Simulation summary

Crystal	Case	Functional	Remark	Highest recoil energy among the slab's silicon atoms [eV]	Highest recoil energy among the slab's oxygen atoms [eV]	Highest recoil energy among the slab's hydrogen atoms [eV]	Highest recoil energy among the slab's fluorine atoms [eV]
α-quartz SiO$_2$(0001) with 9.7 geminal silanol groups/nm², dosed with 2.8 HF/nm²	one impact of a neutral 25 eV Ar atom, normal incidence, aimed 0.1 Å from the highest Si atom, on a line passing 1.57 Å from H 1.6 Å above the top and 1.78 Å from O 1.6 Å above the top, slab at 0 K	r²SCAN molecular dynamics	the total energy wasn't well conserved; one trajectory, not a mean	1.95	7.70	0.54	0.40